formula & case & method & remark & log10 of the site-normalised net rate (s⁻¹) at 150 °C, parallel reactions not considered & log10 of the site-normalised net rate (s⁻¹) at 250 °C, parallel reactions not considered & log10 of the site-normalised net rate (s⁻¹) at 350 °C, parallel reactions not considered & log10 of the site-normalised net rate (s⁻¹) at 450 °C, parallel reactions not considered \\
\hline
dried amorphous SiO2, with strained, exposed Si and 1.4 free OH per nm² & reaction O-H* + Ru(tmm)(CO)3 → O-Ru(CO)3(tmm·H)* (Ru(tmm)(CO)3 = tricarbonyl(trimethylenemethane)ruthenium), 1.45 nm² cell, gas at 10 Pa & transition-state theory on r2SCAN+rVV10 & this method missed its lab check on sticking probabilities; a lower path may exist; one patch of a glass that a learned potential made; the product can fall back, so it assumes a further step that takes 1 s; the saddle covers only part of the step; the saddle may be that of another motion; the slab has a lower form & -4.9 & -6.5 & -7.7 & -8.5 \\